{"compound": "Sc2Ru3Sn", "space_group": "P-3m1", "system": "Ag substituting for Ru (next to 6 Sc and 2 Sn), 1 in 18", "method": "DFT-HSE06", "density of states within about 0.4 eV of the Fermi energy [states/eV per atom]": 0.375}
{"compound": "Hf2TiWNi2Si6", "space_group": "Cm", "method": "OFR2", "density of states within about 0.4 eV of the Fermi energy [states/eV per atom]": 0.557}
{"compound": "NiCu", "space_group": "P63/mmc", "system": "neutral Cu vacancy, 36-atom cell", "method": "BEEF-vdW", "density of states within about 0.4 eV of the Fermi energy [states/eV per atom]": 1.211}
{"compound": "SnHf2MoS8 (tin hafnium molybdenum sulfide)", "space_group": "C2/m", "method": "SG4", "density of states within about 0.4 eV of the Fermi energy [states/eV per atom]": 0.392}
{"compound": "Nb4VGe3 (niobium vanadium germanide)", "space_group": "I4/mcm", "method": "N12", "density of states within about 0.4 eV of the Fermi energy [states/eV per atom]": 0.640}
{"compound": "Zr3CrAl2C2", "space_group": "P3m1", "system": "Mn substituting for Cr, 1 in 4", "method": "DFT-PBEsol", "density of states within about 0.4 eV of the Fermi energy [states/eV per atom]": 0.507, "degree of spin polarisation around EF [%]": 1.76, "M_tot per cell [μ_B]": 5.518, "maximum site-projected spin moment [μ_B]": 1.941}
{"compound": "Ti2N (titanium nitride)", "space_group": "P-3m1", "system": "Se atom occupying a N lattice site (SeN), 1 out of 9", "method": "r2SCAN+D3(BJ)-ATM", "density of states within about 0.4 eV of the Fermi energy [states/eV per atom]": 0.682}
{"compound": "intermetallic Y3IrNi2Al3", "space_group": "P-62m", "method": "AM05", "density of states within about 0.4 eV of the Fermi energy [states/eV per atom]": 0.774}
{"compound": "CaYRh4Ge4 (calcium yttrium rhodium germanide)", "space_group": "Cmmm", "system": "Ir atom occupying a Rh lattice site (IrRh), 1 out of 12", "method": "DFT-PBEsol", "density of states within about 0.4 eV of the Fermi energy [states/eV per atom]": 0.426}
{"compound": "Ca3Pd8Au", "space_group": "R3m", "system": "Zn substituting for Au, 1 in 4", "method": "DFT-PBEsol", "density of states within about 0.4 eV of the Fermi energy [states/eV per atom]": 0.541}
{"compound": "La3PdGa3Ge2 (lanthanum palladium gallium germanide)", "space_group": "P-62m", "method": "DFT-HSE06", "density of states within about 0.4 eV of the Fermi energy [states/eV per atom]": 0.349, "Voigt–Reuss–Hill shear modulus [GPa]": 36.80, "VRH-averaged elastic modulus E [GPa]": 94.78, "elastic stiffness c11 [GPa]": 98.55, "elastic stiffness c12 [GPa]": 61.53, "elastic stiffness c13 [GPa]": 51.48}
{"compound": "intermetallic Sc2AgGa", "space_group": "P4/mmm", "system": "neutral Ga monovacancy (VGa), 32 atoms/cell", "method": "HSE12s", "density of states within about 0.4 eV of the Fermi energy [states/eV per atom]": 0.540}
{"compound": "intermetallic Zr6PdIn", "space_group": "Pm-3", "method": "HSE12s", "density of states within about 0.4 eV of the Fermi energy [states/eV per atom]": 0.854}
{"compound": "Ba3Ru2O7 (barium ruthenium oxide)", "space_group": "I4/mmm", "method": "DFT-HSE06", "density of states within about 0.4 eV of the Fermi energy [states/eV per atom]": 0.169, "degree of spin polarisation around EF [%]": -92.34, "maximum site-projected spin moment [μ_B]": 1.262}
{"compound": "intermetallic Mg4AuCu", "space_group": "I422", "system": "neutral Au monovacancy (VAu), 48 atoms/cell", "method": "optB88-vdW", "density of states within about 0.4 eV of the Fermi energy [states/eV per atom]": 0.373}
{"compound": "Nb3B2 (niobium boride)", "space_group": "P4/mbm", "system": "Ga atom occupying a B lattice site (GaB), 1 out of 12", "method": "DFT-r2SCAN", "density of states within about 0.4 eV of the Fermi energy [states/eV per atom]": 0.314}
{"compound": "intermetallic Ag12Ga3Sn", "space_group": "P4/mmm", "system": "Si atom occupying a Ga lattice site (SiGa) (site 2 of 2), 1 out of 6", "method": "DFT-r2SCAN", "remark": "doubtful: the k-mesh, or the interpolation on it, may be too coarse", "density of states within about 0.4 eV of the Fermi energy [states/eV per atom]": 0.328}
{"compound": "MnNiSTe", "space_group": "R3m", "method": "rVV10", "density of states within about 0.4 eV of the Fermi energy [states/eV per atom]": 0.585, "degree of spin polarisation around EF [%]": 30.96, "maximum site-projected spin moment [μ_B]": 3.557}
{"compound": "Y6NiSb2 (yttrium nickel antimonide)", "space_group": "P-62m", "method": "DFT-HSE06", "density of states within about 0.4 eV of the Fermi energy [states/eV per atom]": 0.575, "degree of spin polarisation around EF [%]": 1.93, "maximum site-projected spin moment [μ_B]": 0.433}
{"compound": "intermetallic ZnIn2", "space_group": "Fm-3m", "system": "Hg atom occupying an In lattice site (HgIn), 1 out of 16", "method": "optPBE-vdW", "remark": "doubtful", "density of states within about 0.4 eV of the Fermi energy [states/eV per atom]": 0.352}
{"compound": "intermetallic Hf4Ru", "space_group": "P-1", "method": "WC", "density of states within about 0.4 eV of the Fermi energy [states/eV per atom]": 1.027}
{"compound": "NiAs-type TiSe", "method": "AM05", "density of states within about 0.4 eV of the Fermi energy [states/eV per atom]": 0.702}
{"compound": "Pt3SSe3Te2", "space_group": "Cm", "method": "r2SCAN+D3(BJ)", "density of states within about 0.4 eV of the Fermi energy [states/eV per atom]": 0.218}
{"compound": "Zr4Co7Ge3Si3", "space_group": "R3m", "system": "neutral Co monovacancy (VCo) (12-fold site), 34 atoms/cell", "method": "r2SCAN+rVV10", "remark": "doubtful: the average over energy may be far from the value at the Fermi level itself, and can even change the other way", "density of states within about 0.4 eV of the Fermi energy [states/eV per atom]": 0.474}
{"compound": "intermetallic Sr3ScIn12", "space_group": "P4/mmm", "method": "r2SCAN+SOC", "density of states within about 0.4 eV of the Fermi energy [states/eV per atom]": 0.490}
{"compound": "intermetallic Y2PtPd5", "space_group": "Pbam", "method": "DFT-r2SCAN", "density of states within about 0.4 eV of the Fermi energy [states/eV per atom]": 0.549}
{"compound": "intermetallic NbRh", "space_group": "P4/mmm", "method": "WC", "density of states within about 0.4 eV of the Fermi energy [states/eV per atom]": 0.848}
{"compound": "intermetallic Hf2NbAl", "space_group": "Cmcm", "method": "DFT-HSE06", "density of states within about 0.4 eV of the Fermi energy [states/eV per atom]": 0.688}
{"compound": "RuCu2O5", "space_group": "C2/m", "system": "neutral Cu-on-Ru antisite, 32-atom cell", "method": "vdW-DF-cx", "density of states within about 0.4 eV of the Fermi energy [states/eV per atom]": 0.583}
{"compound": "Ta3MoSi2C6", "space_group": "P3m1", "system": "P atom occupying a C lattice site (PC) (site 5 of 6), 1 out of 24", "method": "DFT-PBEsol", "density of states within about 0.4 eV of the Fermi energy [states/eV per atom]": 0.405}
{"compound": "Ga3AlN2As2", "space_group": "Pm", "method": "rMS-RPBEl", "density of states within about 0.4 eV of the Fermi energy [states/eV per atom]": 0.116}
{"compound": "RhAu2Bi4", "space_group": "C2/m", "system": "neutral Rh-on-Au antisite (next to 2 Au and 6 Bi), 28-atom cell", "method": "DFT-HSE06", "density of states within about 0.4 eV of the Fermi energy [states/eV per atom]": 0.395}